At the PET-OMat-S (machine-learned potential) level, TiSi$_{2}$TaC$_{4}$ (space group No. 156) shows a c$_{44}$ of 40.04 GPa.
At the HSE06@PBE level, ordered In0.25Ga0.25Al0.5P (space group P3m1) shows a computed band gap E$_{g}$ of 1.92 eV.
According to LDA, AgPtGa$_{8}$ (space group No. 21) (remark: doubtful: it includes the strain energy of another functional's geometry) has a formation energy from the elements of -0.12 eV atom⁻¹.
At the PBE+D3(BJ) level, a sheet of HfSSe (space group No. 156) (number of layers: 4) (remark: doubtful) shows an E$_{vac}$ − E$_{VBM}$ of 5.65 eV.
According to PBE, MnP-type NiSi (space group No. 62) has a formation energy from the elements of -0.50 eV atom⁻¹. Measurements on NiSi (Pnma) find a formation enthalpy of -20.6 kcal/mol, or -0.447 eV/atom (298 K).
At the PBEsol level, the (0 1 0) facet of YZrPt$_{2}$ (space group No. 38) (thickness t = 7.0 Å) shows a mean density of states in a window of roughly ±0.2 eV centred on E$_{F}$ of 0.500 states/eV per atom.
According to PBE, MgHfOs$_{2}$C$_{4}$ (space group No. 99) has a mean density of states in a window of roughly ±0.4 eV centred on E$_{F}$ of 0.475 states/eV per atom.
According to PBE0, the (11-20) surface of In5P3Sb2 (space group R3m) (4.3 Å film) has an E$_{vac}$ − E$_{VBM}$ of 5.84 eV.
At the PBEsol level, TiAu$_{4}$ (space group No. 87) shows a unit-cell parameter a of 6.500 Å and a unit cell dimension c of 3.959 Å. In the lab, it shows a = 6.485, c = 4.002 Å (tI10).
At the PBEsol level, beta-Ge$_{3}$N$_{4}$ (remark: doubtful: it includes the strain energy of another functional's geometry) shows a formation energy from the elements of -0.13 eV atom⁻¹. Experimentally, Ge3N4 (phase not stated) has a formation enthalpy of -15.1 kcal/mol (298 K).
According to PBEsol, the (1 1 1) facet of fcc Pd (thickness t = 17.9 Å) has a mean density of states in a window of roughly ±0.2 eV centred on E$_{F}$ of 2.172 states/eV per atom.
At the LDA level, P substituting for Si in Si4C3Ge (space group P-43m) (1 in 32) shows a mean density of states in a window of roughly ±0.4 eV centred on E$_{F}$ of 0.063 states/eV per atom.